Calculated properties

Calculations on the band of the symmetric C-H stretch of CH3 bonded to C (mixed with the symmetric C-H stretch of CH2 bonded to C and O; one mode per cell) at the reacting site after the step O-H* + SiMe3(OEt) → O-SiMe2(OEt)* + CH4 on a-SiO2 surface at a coverage of 4.1 OH/nm² (cell area 1.5 nm²) with DFT-PBEsol (remark: not checked against measurements; one small patch, and a learned potential made the glass; the product may have lower forms; rough, from few k-points) yield an IR intensity per cell summed over both in-plane directions of 4.9 km/mol.

Calculations on the band of the wag of BH2 bonded to two Si (mixed with the antisymmetric Si-B stretch of BH2 bonded to two Si; one mode per cell) at the reacting site after the step BH3(g) + H* → BH2* + H2(g) (at a surface Si atom) on H-covered Si(001)-2×1 (2.4 nm² cell) with rev-vdW-DF2 (remark: not checked against measurements; other bonds also changed, which the equation doesn't show; the product may have lower forms) yield an IR intensity per cell with the field normal to the surface of 7.5 km/mol.